| formula | theory | remark | minimum energy thermochemically required for the reaction at 0 K [eV] |
|---|---|---|---|
| the gas-phase dissociative electron attachment e⁻ + Rh(OH)2 → Rh(OH) + OH⁻ | PBE0-D3(BJ)//ωB97X-D3(BJ) | not checked against measurements | 1.73 |
| gas-phase ion-pair formation e⁻ + GaMe2(GeH3) → GaMe2⁺ + GeH3⁻ + e⁻ | ωB97M-V//ωB97X-D3(BJ) | not checked against measurements | 7.10 |
| dissociative attachment (e + ZnCl → Zn + Cl⁻, gas phase) | B2GP-PLYP-D3(BJ)//ωB97X-D3(BJ) | not checked against measurements | -1.41 |
| gas-phase dissociative electron attachment e⁻ + ZnCpCl → ZnCl⁻ + Cp | ωB97M-V//ωB97X-D3(BJ) | not checked against measurements | 0.77 |